DFT results

Ga5Pt2Ca (space group Immm)
functional: r²SCAN
energy width ΔE of the hyperbolic window: 0.00 eV
average interband dielectric loss factor ε″ over the 800–2500 nm band: 34

Sn3Ga4MgBa2 (space group P-4m2)
functional: r²SCAN
energy width ΔE of the hyperbolic window: 0.09 eV
average interband dielectric loss factor ε″ over the 800–2500 nm band: 33

LaCu2Ga5 (space group Immm)
functional: r²SCAN
energy width ΔE of the hyperbolic window: 0.00 eV
average interband dielectric loss factor ε″ over the 800–2500 nm band: 46

AuSnBi2 (space group P4/nmm)
functional: r²SCAN+rVV10
energy width ΔE of the hyperbolic window: 0.00 eV
average interband dielectric loss factor ε″ over the 800–2500 nm band: 47